DFT results

compound, space group, case, functional, remark, result
Zn2AlO2N, Cmc21, Li on Al's site, "r2SCAN, against HSE06's band edges", -, donor ionisation energy (EC − ED) 2.20 eV; acceptor charge transition level referenced to the VBM 1.79 eV; distance of the deepest charge transition level from the closer band edge 1.52 eV
Mn4Fe3Al(10-11) slab, "R-3m, #166", -, r2SCAN, -, surface energy 1.80 J/m^2
Y6WO12, R-3, (0001) surface, r2SCAN+rVV10, -, ionization potential (IP) 6.18 eV
Na7Sr8Mn8CoH48, P1, -, HSE06, -, calculated E_gap 2.19 eV
BaPd3Ag2(21-30) slab, "P6/mmm, #191", -, r2SCAN, perhaps lowered by a distortion, surface energy 1.07 J/m^2
MgBe2Te3, "Cc, #9", -, HSE06, -, "calculated smallest direct band-gap energy Eg,dir 3.11 eV"
SmBiS3, "Pnma, #62", -, r2SCAN+rVV10, -, theoretical density 6.35 g/cm³; energy above the convex hull of competing phases 9 meV per atom
HfNb2Re, "Immm, #71", -, r2SCAN, -, bulk modulus B 191 GPa
La2GaTe, "Cmcm, #63", -, r2SCAN, -, bulk modulus B 55 GPa
Ru2SiB2, "I4/mmm, #139", -, r2SCAN, -, mean atomic volume 10.3 Å³/atom
α-bismuth oxide, -, -, "the study of doping limits (r2SCAN+rVV10, against HSE06's band edges)", -, p-type pinning level E_pin − E_VBM 0.70 eV
Fe2Nb5VSe20, "Pm, #6", -, r2SCAN+rVV10, -, E_form -0.72 eV atom⁻¹
spinel zinc gallate, -, -, DD-r2SCANH with spin-orbit coupling, -, minimum direct energy gap less the fundamental gap with the dielectric-dependent hybrid DD-r²SCANH 0.19 eV
rubidium thulium double tungstate (RbTmW2O8), "P-3m1, #164", -, "the study of doping limits (r2SCAN, against HSE06's band edges)", -, p-type pinning level E_pin − E_VBM 2.26 eV
UWO5, "P222_1, #17", -, HSE06, -, calculated E_gap 0.32 eV
Sr2NiUO6, P21/c, -, r2SCAN+U, -, shear modulus G 53 GPa; E 140 GPa